compound & space group & system & functional & remark & result \\
\hline
Mn_6 cluster adsorbed on Ta(110) & - & lowest heaped or upright form & r2SCAN+rVV10 & - & shortest Mn-Mn distance in the cluster 2.53 angstrom; closest contact with a surface Ta atom 2.59 angstrom; Bader net charge on the supported cluster (positive = electron-deficient) -0.31 e; μ$_{spin}$(cluster), Hirshfeld 15.6 Bohr magnetons; E$_{adh}$ (vs. isolated cluster at its as-adsorbed geometry, positive if bound) 13.48 eV \\
Ag impurity in the Σ5 (001) twist GB of fcc Ir & - & one solute atom per 0.74 nm² & r²SCAN & only its sign was checked against measurements & Rice-Wang change in cleavage work per impurity atom (negative when embrittling), impurity left in place on cleavage -0.90 eV; change in the Griffith work of interfacial separation due to the solute (solute left at the site where cleavage finds it) -0.20 J m⁻² \\
the reaction RuCl2(CO)3* → RuCl2(CO)2* + CO* on Ru(0001) precovered with 15.7 Zn per nm² & - & 1.02 nm² cell & rev-vdW-DF2 & - & ruthenium-carbon distance in the activated complex (bond being broken) 3.01 angstrom; absolute value of the transition-state imaginary frequency, frozen slab 74 cm-1; net Bader charge of the adsorbate at the transition state -1.27 e; E$_{ZPE}$(TS) − E$_{ZPE}$(IS) -0.06 eV \\
rocksalt MgO & - & Ag-for-Mg substitution (AgMg), charge +1, spin 1, about Oh symmetry, nucleus: Ag with 6 O at 2.15 Å, part of the defect and with the most spin & HSE & - & Voronoi spin population of the atom 0.784 electrons; PAW-sphere s spin population of the atom -0.011 electrons; N$_p$↑ − N$_p$↓ in the atom's PAW sphere -0.013 electrons; d-orbital spin population in the atom's PAW sphere 0.838 electrons; f-projected spin magnetization within the atom's PAW sphere -0.001 electrons \\
(CH3)3SiCl adsorbed on bare Ni(100) & - & coverage 1.04 per nm², intact & r2SCAN+rVV10 & at best metastable, as a reacted form is lower in r2SCAN+rVV10 & adsorption-induced deformation energy of the surface 0.07 eV; energy cost of distorting the adsorbate from its free geometry to its adsorbed geometry 0.06 eV; interaction energy of the strained adsorbate and surface in the distortion/interaction analysis -1.02 eV; non-local dispersion part of the adsorption energy -0.43 eV \\
InGaZnO$_4$ in a low-density amorphous state at 4.75 g/cm³ & - & O atom (neighbours Ga at 1.85 Å (which has 4 O), Zn at 1.91 Å (3 O), Ga at 1.92 Å (3 O); 3.11 Å from the defect) at an O vacancy with two H 3.0 Å away (charge +1; as H2; the missing O was bonded to 1 Ga and 2 Zn; the metals nearest to the vacant site are Ga at 1.8 Å, Zn at 2.6 Å, Zn at 2.8 Å, In at 3.1 Å and Ga at 3.7 Å) & LAK on r2SCAN geometries & a learned potential made the glass; the structure isn't a minimum in HSE06; this form is never the stable one in HSE06 & integrated s spin density within the atom's PAW sphere 0.011 electrons; n$_p$↑ − n$_p$↓ within the atomic PAW sphere 0.070 electrons \\
ScAl & Pm-3m & free-standing 0.84 nm thick (100) film, 5 atomic layers, both faces Al-terminated, 300 K, current along [010] & RPBE on rescaled r2SCAN geometries & not checked against measurements & G$_{ball}$/W 4.91 G₀/nm; ballistic conductance normalised to cross-sectional area 0.446 ×10¹⁵ S/m²; ratio of ballistic conductance per cross-sectional area to that of the bulk 1.18; fraction of bulk conductivity at the same constant scattering time 1.34 \\
NH overlayer on Al-terminated D023-ZrAl$_3$(110) & - & 1.47 nm² cell & rev-vdW-DF2 & - & work function for an areal density of 0.7 adsorbates per nm² 4.11 eV; average QTAIM (Bader) charge per adsorbate at 0.7 nm⁻² -1.55 e; work function for an areal density of 2.0 adsorbates per nm² 3.83 eV; average QTAIM (Bader) charge per adsorbate at 2.0 nm⁻² -1.55 e; work function for an areal density of 4.1 adsorbates per nm² 3.56 eV; work function for an areal density of 6.1 adsorbates per nm² 3.35 eV \\
amorphous mixed oxide of indium, gallium and zinc in the atomic proportions 3:2:1 & - & O atom (bonded to 2 In and 1 Ga; 2.96 Å from the defect) at an O vacancy (charge 0; the missing O was bonded to 1 In and 2 Ga; nearest metals Ga at 1.5 Å, Ga at 1.7 Å, In at 2.7 Å, Ga at 3.3 Å and Zn at 3.6 Å) & LAK on r2SCAN geometries & such values missed their lab check; a learned potential made the glass & oxygen-17 quadrupolar coupling C_Q 5.05 MHz \\
CHCCHCHCHO adsorbed on Pt(111) & - & - & detailed balance with unit sticking on rev-vdW-DF2 & this method missed its lab check on binding energies & base-10 logarithm of the desorption rate constant in s⁻¹ at 200 °C -14.4; base-10 logarithm of the desorption rate constant in s⁻¹ at 300 °C -8.3; base-10 logarithm of the desorption rate constant in s⁻¹ at 400 °C -4.1 \\
Cl transfer to the surface (SiCl$_4$* → SiCl$_3$* + Cl*) on the Si-terminated Mo$_3$Si(110) slab with a preadsorbed N layer of 11.8 atoms nm⁻² & - & 1.35 nm² cell & rev-vdW-DF2 & this method missed its lab check on clean surfaces' barriers; the layer has a lower arrangement that the search missed; the surface itself rearranges; counts from the reactant's rearranged layer; may include a further rebuilding of the surface & transition-state energy referenced to the vapor-phase reactant -0.11 eV \\
bare wurtzite ZnO(10-10) & - & etch step SF4(g) → F (on 2 Zn) + SF3 (on 1 O) (SF4 breaking its S-F bond), 1.34 nm² cell & r2SCAN+rVV10 & not checked against measurements; the adsorbed state is a chemically bound adduct; the path starts from an adduct & adsorption energy E$_{ads}$ before reaction (negative = exothermic) -1.50 eV \\
amorphous In-Zn oxide (In:Zn = 2:1) & - & O atom (neighbours In at 2.10 Å (which has 5 O), In at 2.12 Å (4 O), Zn at 2.18 Å (4 O), In at 2.27 Å (5 O); 2.89 Å from the defect) at an O vacancy (charge 0; the missing O was bonded to 3 In and 1 Zn; nearest metals In at 1.2 Å, In at 2.2 Å, In at 2.4 Å, Zn at 2.6 Å and In at 3.6 Å) & r²SCAN & not checked against measurements; a learned potential made the glass; it may ionize in a larger cell; with the core hole its sign may differ & initial-state O 1s binding energy relative to the average for oxygen in the defect-free film 0.59 eV; defect-induced initial-state shift in the O 1s binding energy of the same atom 0.58 eV \\
the reaction Ru(Me-amd)2(CO)2* → Ru(CH3NC(CH3)NCH2)(Me-amd)(CO)2* + H* on Al-terminated RuAl(100) precovered with 22.3 Ru per nm² & - & 1.61 nm² cell, Me-amd: N,N'-dimethylacetamidinate & rev-vdW-DF2 & this method missed its lab check on clean surfaces' barriers; the search may have missed a lower arrangement of the layer & transition-state energy referenced to the vapor-phase reactant -6.16 eV \\
Al/Al(111), single adatom at a B-type step with alternating Al and Ni edge atoms & - & - & transition-state theory on RPBE with r2SCAN+rVV10's prefactor & the same calculation in r2SCAN+rVV10 missed its lab check on barriers; the adatom is metastable, as it's lower once it enters or rearranges the surface; probably depends on the cell's size; the clean slab's structure differs between functionals; the added element's arrangement is assumed; only a scale, as the barrier is under 3 kT & interlayer mass-transport rate per path, exchange mechanism, downward, at 400 °C 2.4e+11 s⁻¹ \\
shorted metal/AlN/metal structure ((0001)-oriented wurtzite film, Ru(0001) electrodes) & - & 8 cation planes thick, hcp Ru strained to fit the film, abrupt single-domain model, with 1/3 N removed for each outermost cation at its top interface, polarized toward the top interface & r2SCAN+rVV10 & not checked against measurements & out-of-plane zero-field polarization of the structure at the film center, relative to the layered hexagonal phase 127.8 μC cm⁻²; displacement field D in the middle of the film 122.0 μC cm⁻²; perpendicular strain ε$_⊥$ at the centre of the film, measured from bulk with the same in-plane lattice -0.6 %; avg. out-of-plane polar cation–anion offset (bulk) 0.59 angstrom \\
α-AlF$_3$(01$\bar{1}$2) decorated with a single added AlF$_3$ unit & - & ligand transfer F* + Zn(acac)2 → acac* + ZnF(acac), which hands acac to the added Al atom (originally bonded to 5 F), 1.92 nm² cell & RPBE//r2SCAN+rVV10 & not checked against measurements; the product has a lower form & ΔE from the most strongly bound state found to the isolated products 0.76 eV \\
a-Al$_2$O$_3$/a-InGaZnO$_4$ stack & - & Zn atom (bonded to 4 O at 1.96 to 2.07 Å; 2.4 Å from the defect's centre; 6.9 Å into the amorphous InGaZnO4 from the interface) at an O vacancy with added F (charge +1; 6.0 Å into the amorphous InGaZnO4 from the interface) in a stack & PBEsol ΔSCF on HSE06 geometries & atoms' shifts narrowly missed their lab check; one small model of the interface; includes a wider rearrangement of the stack & E$_B$ − ⟨E$_B$⟩ for Zn 2p (average taken inside the amorphous InGaZnO$_4$ without the defect) -0.20 eV; zinc 2p chemical shift excluding final-state screening, referred to the average photoemission line inside the amorphous InGaZnO$_4$ film without the defect -0.23 eV; screening contribution to the Zn 2p binding-energy shift with respect to the average inside the a-InGaZnO$_4$ without the defect 0.03 eV \\
N diffusion along the Σ11 symmetric tilt grain boundary of fcc Au with boundary plane (113) and tilt axis [1$\bar{1}$0] & - & - & r²SCAN & this method missed its lab check & segregation energy from the energetically most favorable site in bulk gold (negative if exothermic) -0.35 eV \\
solid Cr(hmds)2(tmeda) & - & molecular crystal, space group C2/c, 4 formula units per primitive cell & r2SCAN-D4//rev-vdW-DF2 & the same calculation in rev-vdW-DF2 missed its lab check on differences between like compounds & static sublimation energy without vibrational contributions 140.5 kJ mol⁻¹; ΔH$_{sub}$(298 K) estimated as ΔE$_{static}$ − 2RT 135.6 kJ mol⁻¹; D4 term of the sublimation energy excluding zero-point and thermal effects 92.9 kJ mol⁻¹ \\
dissociation of adsorbed CH$_3$CH(CH$_3$)OH into adsorbed CH$_3$C(CH$_3$)OH and H on I-precovered Mo(110) (5.3 I atoms per nm²) & - & 1.12 nm² cell & r2SCAN+rVV10//rev-vdW-DF2 & the same calculation in rev-vdW-DF2 missed its lab check on clean surfaces' barriers; the layer rearranges into a higher form than its reference, and a lower one may exist & activation energy from the adsorbed reactant 1.73 eV; transition-state energy referenced to the vapor-phase reactant 0.83 eV; change in transition-state energy from the clean surface, with both energies relative to the gas 1.11 eV \\
a 2-atom Al cluster on monolayer MoTe2 & - & lowest form found, unreacted with the surface & rev-vdW-DF2 & the same calculation in r2SCAN+rVV10 missed its lab check & average adatom–adatom binding energy per atom of the cluster, isolated-adatom reference (positive = attractive) 0.23 eV; single-atom removal energy, referenced to an isolated adatom on the surface 0.46 eV; energy per atom relative to the bulk metal 1.79 eV; average binding energy per atom of the supported cluster, free-atom reference (positive = bound) 1.56 eV \\
reaction of CoCl$_2$ with CH$_3$OH to form Co(CH$_3$O)Cl and HCl in the gas phase & - & - & ωB97X-D3(BJ) & - & ΔS$_{rxn}$ at 298 K and 1 bar 13.9 J/(mol K); zero-point energy correction to the reaction enthalpy -11.9 kJ mol⁻¹ \\
zinc-blende GaP & F-43m & N on P's site next to S on P's site, charge +1, atom: S with 4 Ga at 2.43 to 2.52 Å, part of the defect & HSE06 ΔSCF on r2SCAN geometries & such values missed their lab check, which had only other elements; one k-point can split like atoms by about 0.3 eV & S 2p BE shift referenced to the sulfur-on-phosphorus defect with charge +1 -0.09 eV \\